DFT results

| Crystal | Symmetry | System | Method | Remark | Result |
|---|---|---|---|---|---|
| orthorhombic ScInSi$_{2}$O$_{7}$ | Imma, No. 74 | - | vdW-DF | - | mean electron effective mass 0.49 electron masses |
| Rh2O3(II)-type Al$_{2}$O$_{3}$ | - | cobalt incorporated on the aluminum sublattice ($\mathrm{Co_{Al}}$), 1 in 16 | HSE06 | - | lattice constant a 6.992 Å; lattice constant b 4.794 Å; lattice constant c 4.932 Å; mean distance from the doped site to its 6 nearest neighbours 1.924 Å; change in volume per atom -0.081 % |
| orthorhombic Cs$_{2}$Pt$_{2}$NiSe$_{4}$ | Fmmm, No. 69 | - | r2SCAN | - | lattice constant a 6.731 Å; lattice constant b 10.76 Å; lattice constant c 14.53 Å |
| tetragonal ordered Cd$_{0.5}$Hg$_{0.5}$Te | I$\bar{4}$2d, No. 122 | (1 1 0)-oriented surface, 6.9 Å film | BLYP | doubtful: it includes the strain energy of another functional's geometry | surface energy 0.13 J/m² |
| monoclinic Ba$_{2}$MgZnGe$_{2}$ | C2/m, No. 12 | - | rev-vdW-DF2 | - | density of states within about 0.4 eV of the Fermi level 0.362 states/eV per atom |
| hexagonal LaBr3 | P63/m | (0001) surface, 15.6 Å film | r²SCAN+D4 | - | surface energy 0.40 J/m² |
| Ca3TaN3 | Cmcm | (001) surface, 5.1 Å film | HSE06 | - | electron affinity 1.81 eV |
| triclinic HgZnC$_{4}$N$_{4}$S$_{4}$ | P1, No. 1 | neutral nitrogen monovacancy ($\mathrm{V_{N}}$), 28-atom cell | r²SCAN+D4 | - | net spin moment of the cell 1 μB; largest spin moment on one atom 0.282 μB |